Crystal, System, Functional, Remark, Computed bandgap (counting any defect levels) [eV]
antipolar Pbca-Hf0.5Zr0.5O2 with 3.12% of the host cations replaced by calcium and 1.56% of the oxygen sites left vacant to compensate, "clamped to the polar phase's (001) plane at 0% biaxial strain, in its own lowest orientation, one quasi-random Zr16Hf15CaO63 cell", r²SCAN, not checked against measurements, 4.4